Computed values

compound; symmetry; method; result
Fe5B6; #65; r2SCAN; "electrons per atom (filled shells, Fe 3d) 6.7; band centre from the Fermi level (filled shells, Fe 3d) -3.18 eV; electrons per atom (filled shells, B 2p) 2.7; band centre from the Fermi level (filled shells, B 2p) -6.12 eV"
MnCo3P4; Pm; r2SCAN; "electrons per atom (filled shells, Mn 3d) 6.1; band centre from the Fermi level (filled shells, Mn 3d) -2.43 eV; electrons per atom (filled shells, Co 3d) 8.0; band centre from the Fermi level (filled shells, Co 3d) -2.64 eV; electrons per atom (filled shells, P 3p) 3.5; band centre from the Fermi level (filled shells, P 3p) -5.35 eV"
RbLiMg(BH4)4; #41; r2SCAN; "electrons per atom (filled shells, Rb 4p) 6.0; band centre from the valence band top (filled shells, Rb 4p) -8.17 eV; electrons per atom (filled shells, B 2p) 2.9; band centre from the valence band top (filled shells, B 2p) -0.97 eV; electrons per atom (filled shells, H 1s) 1.0; band centre from the valence band top (filled shells, H 1s) -2.18 eV"
Zr2Ni6Zn; #164; r2SCAN; "electrons per atom (filled shells, Zr 4d) 3.2; band centre from the Fermi level (filled shells, Zr 4d) -2.68 eV; electrons per atom (filled shells, Ni 3d) 8.9; band centre from the Fermi level (filled shells, Ni 3d) -2.05 eV; electrons per atom (filled shells, Zn 3d) 9.9; band centre from the Fermi level (filled shells, Zn 3d) -7.40 eV"